compound  space group  case  theory  result
MoVS4  -  two-dimensional (2D) nanosheet  PBEsol  DOS within ~0.4 eV of E_F 0.540 states/eV per atom
MnPd3Ga2  P4/mmm  neutral Mn-on-Ga antisite, 24-atom cell  OFR2  DOS within ~0.4 eV of E_F 0.449 states/eV per atom; spin polarization near the Fermi level -17.43 %; total spin magnetic moment of the cell 21.91 μ_B; maximum site-projected spin moment 4.036 μ_B